Simulation summary

We ran r²SCAN + T-matrix and Boltzmann transport on Si on Ga's site in zinc-blende GaAs (F-43m) (charge +1, no free-carrier scattering, 1e20 defects/cm³) (remark: this method missed its lab check on dopants that give free carriers; the defect's scattering is probably a little low) and found that its phonon thermal conductivity kph at 300 K for a Casimir length of 20 nm is 6.31 W/mK, its phonon thermal conductivity kph at 300 K for a Casimir length of 100 nm is 13.4 W/mK and its phonon thermal conductivity kph at 300 K for a Casimir length of 1000 nm is 24.9 W/mK.

We ran PBEsol (partly with r²SCAN force constants) + T-matrix and Boltzmann transport on La on C's site in C (Fd-3m) (charge -1, no free-carrier scattering, 1e20 defects/cm³) (remark: the same calculation in r2SCAN missed its lab check on dopants that give free carriers; from a small supercell, whose images affect the defect strongly) and found that its LTC at 300 K with the defect modelled solely by its mass difference ΔM is 513 W/mK and its LTC at 300 K with the defect modelled solely by changes in interatomic force constants is 528 W/mK.

When interstitial O in wurtzite AlN (P6₃mc) (1×10²⁰ cm⁻³ of defects in the -2 charge state, neglecting phonon-carrier scattering) is calculated with HSE06 (partly with r²SCAN force constants) + T-matrix and Boltzmann transport (remark: the same calculation in r2SCAN missed its lab check on dopants that give free carriers; the defect's scattering is probably a little low), the lattice thermal conductivity perpendicular to the c axis at 300 K is 118 W/mK and the c-axis lattice thermal conductivity κL at 300 K is 119 W/mK.

We ran HSE06 (partly with r²SCAN force constants) + T-matrix and Boltzmann transport on a substitutional Ni impurity at the Sn site in rutile SnO₂ (P4₂/mnm) (uncharged defects, mean over crystal directions) (remark: the same calculation in r2SCAN missed its lab check) and found that its κL at 300 K with 1 × 10¹⁷ defects/cm³ is 47.7 W/mK, its 300 K lattice thermal conductivity at a defect density of 1E18 cm-3 is 47.6 W/mK, its lattice thermal conductivity at 300 K for a defect concentration of 1 × 10¹⁹ cm⁻³ is 46.6 W/mK, its 300 K lattice thermal conductivity at a defect density of 1E20 cm-3 is 39.9 W/mK and its lattice part of the thermal conductivity at 300 K with 1 × 10²¹ defects per cm³ is 22.7 W/mK.